Calculated properties

With r²SCAN, we obtain for AcP in P63/mmc a formation energy from the elements of -1.7 eV atom⁻¹.
With PBEsol, we obtain for CSn<sub>2</sub>Zr<sub>6</sub> in No. 225 a formation energy from the elements of -0.5 eV atom⁻¹.
Calculations on K<sub>8</sub>N<sub>18</sub>O<sub>18</sub>Sc<sub>9</sub>Zr<sub>18</sub> in No. 8 with r²SCAN yield a formation energy from the elements of -2.5 eV atom⁻¹.
With HSEsol, we obtain for AlBO<sub>4</sub>Sr in No. 82 a formation energy from the elements of -3.0 eV atom⁻¹.
Calculations on Ge<sub>3</sub>Ti<sub>4</sub> in No. 220 with PBEsol yield a formation energy from the elements of -0.7 eV atom⁻¹.
Calculations on TiNb4Si2Sb in I4/mcm with r²SCAN yield a formation energy from the elements of -0.7 eV atom⁻¹.
Calculations on Ba<sub>3</sub>O<sub>4</sub>Pt in No. 25 with r²SCAN yield a formation energy from the elements of -2.3 eV atom⁻¹.
With r2SCAN+rVV10, we obtain for In<sub>31</sub>MoSbSn<sub>16</sub>Te<sub>15</sub> in No. 1 a formation energy from the elements of -0.1 eV atom⁻¹.
Calculations on MgGa2GeP4 in Pc with r²SCAN yield a formation energy from the elements of -0.4 eV atom⁻¹.
With HSE06+D3, we obtain for FMo<sub>2</sub>NbO<sub>8</sub> in No. 9 a formation energy from the elements of -2.1 eV atom⁻¹.
With r2SCAN+rVV10, we obtain for Be<sub>18</sub>Hf<sub>18</sub>Te<sub>18</sub>Ti in No. 25 a formation energy from the elements of -0.6 eV atom⁻¹.
Calculations on Ba<sub>3</sub>MgO<sub>8</sub>Si<sub>2</sub> in No. 164 with PBE0 yield a formation energy from the elements of -3.1 eV atom⁻¹.
Calculations on barium germanate in No. 19 with HSE06 yield a formation energy from the elements of -2.4 eV atom⁻¹.
With r2SCAN+rVV10, we obtain for BiSbTe<sub>3</sub> in No. 156 a formation energy from the elements of -0.2 eV atom⁻¹.
Calculations on F<sub>30</sub>MoO<sub>6</sub>Te<sub>6</sub> in No. 2 with r2SCAN+rVV10 yield a formation energy from the elements of -2.1 eV atom⁻¹.
Calculations on Al<sub>3</sub>TcZr<sub>2</sub> in No. 194 with r²SCAN yield a formation energy from the elements of -0.6 eV atom⁻¹.
With r²SCAN, we obtain for AuTi in No. 63 a formation energy from the elements of -0.4 eV atom⁻¹.
With r2SCAN+rVV10, we obtain for GeLi<sub>3</sub>Se<sub>3</sub> in No. 148 a formation energy from the elements of -0.9 eV atom⁻¹.
With r²SCAN, we obtain for AsBGe<sub>6</sub>Ni<sub>16</sub>Pt<sub>16</sub>Si<sub>24</sub> in No. 1 a formation energy from the elements of -0.5 eV atom⁻¹.
Calculations on AlLa<sub>3</sub>O<sub>6</sub> in No. 36 with HSE06 yield a formation energy from the elements of -3.5 eV atom⁻¹.
Calculations on strontium ferrate(VI) in No. 62 with r²SCAN yield a formation energy from the elements of -1.9 eV atom⁻¹.
In the lab, TiS (P63/mmc) shows a formation enthalpy of -282.1 kJ/mol (298.15 K). With r2SCAN+rVV10, we obtain for titanium monosulfide in No. 129 a formation energy from the elements of -1.5 eV atom⁻¹.
With r2SCAN+rVV10, we obtain for Bi<sub>3</sub>Rh in No. 204 a formation energy from the elements of -0.2 eV atom⁻¹.
Calculations on CsGe<sub>3</sub>Ni<sub>3</sub> in No. 164 (treated as non-magnetic) with r2SCAN+rVV10 yield a formation energy from the elements of -0.2 eV atom⁻¹.